{"compound": "Na1 O9 Sr2 Ta3", "space_group": "P3̄m1", "system": "(022̄1)-oriented surface", "method": "r²SCAN", "surface energy γ [J m⁻²]": 1.28}
{"compound": "double perovskite Cs2BiCuCl6", "space_group": "Fm-3m", "system": "(111) surface", "method": "r2SCAN+rVV10", "surface energy γ [J m⁻²]": 0.23}
{"compound": "CaTeO₃ (calcium tellurite)", "space_group": "Pca2₁", "system": "(110)-oriented surface", "method": "r2SCAN+rVV10", "surface energy γ [J m⁻²]": 0.68}
{"compound": "LaAsO₄ (lanthanum arsenate)", "space_group": "P2₁/c", "system": "(001)-oriented surface", "method": "r2SCAN+rVV10", "surface energy γ [J m⁻²]": 0.82}
{"compound": "CsW2O6", "space_group": "Fd-3m", "system": "(110) surface", "method": "r2SCAN+rVV10", "surface energy γ [J m⁻²]": 0.85}
{"compound": "K3 Na1 Se2", "space_group": "P2₁/m", "system": "(001)-oriented surface", "method": "r2SCAN+rVV10", "surface energy γ [J m⁻²]": 0.41}
{"compound": "TiSb₂ (titanium diantimonide)", "space_group": "I4/mcm", "system": "(101)-oriented surface", "method": "r²SCAN", "surface energy γ [J m⁻²]": 0.94}
{"compound": "Cd1 Sn2 Te3", "space_group": "P3̄m1", "system": "(011̄2)-oriented surface", "method": "r2SCAN+rVV10", "surface energy γ [J m⁻²]": 0.34}
{"compound": "schafarzikite-type NiSb₂O₄", "system": "(100)-oriented surface", "method": "r2SCAN+U", "surface energy γ [J m⁻²]": 0.49}
{"compound": "K2PdS2", "space_group": "Immm", "system": "(001) surface", "method": "r²SCAN", "surface energy γ [J m⁻²]": 0.44}
{"compound": "Ca1 Co9 Lu2", "space_group": "R3̄m", "system": "(011̄2)-oriented surface", "method": "r²SCAN", "surface energy γ [J m⁻²]": 1.84}
{"compound": "half-Heusler MgAuSn", "space_group": "F-43m", "system": "(100) surface", "method": "r²SCAN", "surface energy γ [J m⁻²]": 0.99}
{"compound": "Nb7Ru6B8", "space_group": "P6/m", "system": "(12-30) surface", "method": "r²SCAN", "surface energy γ [J m⁻²]": 3.15}
{"compound": "Bi12 La1 Ni4", "space_group": "Im3̄", "system": "(211)-oriented surface, non-spin-polarized", "method": "r2SCAN+rVV10", "remark": "perhaps lowered by a distortion", "surface energy γ [J m⁻²]": 0.65}
{"compound": "N1 Sc1 Ti2", "space_group": "Cmmm", "system": "(110)-oriented surface", "method": "r²SCAN", "surface energy γ [J m⁻²]": 1.99}
{"compound": "Pd2BiPo", "space_group": "P-6m2", "system": "(11-20) surface", "method": "r2SCAN+rVV10", "surface energy γ [J m⁻²]": 0.87}